Calculated properties

Mn2AsSb [P-6m2], (11-20) surface, 3.7 Å film; HSE06 hybrid DFT; workfunction: 4.8 eV
MnVFe₁₆Pd₆ [Fmmm]; r2SCAN meta-GGA (remark: doubtful: it includes the strain energy of another functional's geometry); ΔH_mix relative to MnFe₈Pd₃ (Pmmm) and VFe₈Pd₃ (Pmmm): 17.92 meV atom⁻¹
Rb3NiF7 [P4/mbm], neutral Rb interstitial, 44-atom cell; HSE06 hybrid DFT; computed max. energy gap near EF: 1.193 eV; computed HOMO-LUMO energy gap ΔEHL: 0.330 eV; net magnetic moment of the simulation cell (spin only): 1 μB; largest single-site spin moment (m_max): 0.833 μB
ordered LaIn₀.₅Ga₀.₅ [Fm3̄m], (110)-oriented surface, t_film = 10.8 Å; v2-sregTM; workfunction: 2.9 eV
ordered SnZr₀.₅Ti₀.₅S₂Se₂ [P1̄]; rev-vdW-DF2; volume: 24 Å^3/atom
Zr₃Nb₂CN₄ [Cm], W-for-Nb substitution (WNb) (next to 3 C and 3 N), site fraction 1/6; DFT-LDA (remark: doubtful: it includes the strain energy of another functional's geometry); substitution energy E_sub: 1.8 eV
YSc₄AlN₆ [Pmm2], neutral N vacancy (VN) (site 2 of 6), pure-element reservoirs, 48-atom supercell; optB86b-vdW (remark: doubtful: it includes the strain energy of another functional's geometry); formation energy E_f: 2.9 eV
ordered Cd₀.₈Hg₀.₂S₀.₆Se₀.₄ [Imm2]; DFT-LDA; electron band mass: 0.05 m0
HfNbRh₆ [P4/mmm], neutral Nb antisite on the Rh site (NbRh) (site 2 of 2), 32-atom supercell; r2SCAN meta-GGA; D(E) averaged from about 0.4 eV below to about 0.4 eV above EF: 0.664 states/eV per atom
scheelite-type yttrium orthovanadate [I4₁/a], Cd-for-vanadium substitution (Cd_V), site fraction 1/4; GGA-PBEsol; net magnetic moment of the simulation cell (spin only): 3 μB; largest single-site spin moment (m_max): 0.486 μB
TiNiSnS₃ [P2₁/m], two-dimensional crystal, thickness of 2 layers; r2SCAN+rVV10; cleaving energy: 0.7 J/m^2
NaTiIrSn [F-43m]; r2SCAN meta-GGA; 50th-percentile optical transition energy: 3.005 eV
Ca₂BiAs [P4/mmm], Sn-for-Bi substitution (SnBi), site fraction 1/8; HSE06 hybrid DFT; D(E) averaged from about 0.4 eV below to about 0.4 eV above EF: 0.327 states/eV per atom
ordered Mg₀.₄Cd₀.₂Zn₀.₄Se [Imm2], (100)-oriented surface, t_film = 4.1 Å; HISS; valence band maximum below the vacuum level: 7.0 eV
Y₄RuNi₃ [P4/mmm]; GGA-PBEsol (remark: without LO-TO splitting); maximum zone-center phonon frequency (no LO-TO splitting): 213 1/cm
LaAgZn₂ [Pnma]; GGA-PBEsol; D(E) averaged from about 0.4 eV below to about 0.4 eV above EF: 0.687 states/eV per atom; Hill-averaged shear modulus GH: 26.30 GPa; E_Hill: 70.46 GPa; Poisson's ratio (Hill): 0.340; polycrystalline longitudinal elastic wave velocity vl: 3.717 km s⁻¹; speed of sound (shear waves, polycrystal): 1.832 km s⁻¹
BaCaCdAs₂ [Cmc2₁]; r2SCAN meta-GGA; volume: 28 Å^3/atom
PtPdCu₆ [P4/mmm], Mn-for-Pd substitution (MnPd), site fraction 1/4; PET-OMat-S (machine-learned potential); substitution energy E_sub: 0.7 eV
ordered Mg₀.₂Cd₀.₈S [I4̄]; GGA-PBEsol; elastic modulus C13: 54.57 GPa; elastic modulus C33: 73.89 GPa; elastic modulus C44: 26.19 GPa; Poisson's ratio (Hill): 0.369
Mo4BSi [P4/mcc], (101) surface, 3.7 Å film; HSE06 hybrid DFT; computed band gap: 0.0 eV
Fe₂RuB₃ [R32]; r2SCAN meta-GGA; D(E) averaged from about 0.4 eV below to about 0.4 eV above EF: 0.392 states/eV per atom; ΔH_mix relative to RuB (P6̄m2) and FeB (P6̄m2): 41.60 meV atom⁻¹
CaMgSb [I4/mmm], (100)-oriented surface, t_film = 8.8 Å; GGA-PBEsol; computed band gap: 0.0 eV
InGa3As3P [Cm]; r2SCAN meta-GGA; unit cell dimension a: 7.013 Å; cell length b: 4.050 Å; lattice parameter c: 13.44 Å; density: 5.121 g cm⁻³; average distance from each atom to its closest neighbor: 2.439 Å; average distance from P to its 4 nearest neighbors: 2.473 Å
HfZrNi3 [Cmc21]; GGA-PBEsol; D(E) averaged from about 0.4 eV below to about 0.4 eV above EF: 0.958 states/eV per atom; ΔH_mix relative to Zr₂Ni₃ (Cmce) and Hf₂Ni₃ (Cmce): 0.554 meV atom⁻¹
SrRhGe3 [I4mm], (100) surface, 6.6 Å film; r2SCAN meta-GGA; D(E) averaged from about 0.2 eV below to about 0.2 eV above EF: 0.478 states/eV per atom
Ti₂Cu₃Si [P6₃/mmc]; GGA-PBEsol; computed band gap: 0.0 eV
RuSeTe [P21/c], (010) surface, 12.3 Å film; optB86b-vdW (remark: doubtful: it includes the strain energy of another functional's geometry); specific surface energy: 1.3 J/m^2
ScHf₄In₅ [P4/mmm]; MS-B86bl; D(E) averaged from about 0.4 eV below to about 0.4 eV above EF: 0.680 states/eV per atom
LiCl₂ [P1̄], (100)-oriented surface, t_film = 14.0 Å; SG4; conduction band minimum below the vacuum level: 4.2 eV
BaLaZn₄ [P6/mmm], Ca-for-Ba substitution (CaBa), 25% Ca doping; r2SCAN+SOC; D(E) averaged from about 0.4 eV below to about 0.4 eV above EF: 0.683 states/eV per atom
famatinite Cu₃SbS₄ [I4̄2m], Ti-for-Sb substitution (TiSb), site fraction 1/4; r2SCAN meta-GGA; substitution energy E_sub: -3.6 eV
AgCuF6 [P312], neutral O interstitial, 24-atom cell, from the pure elements; SevenNet-0 (machine-learned potential); formation energy E_f: 1.5 eV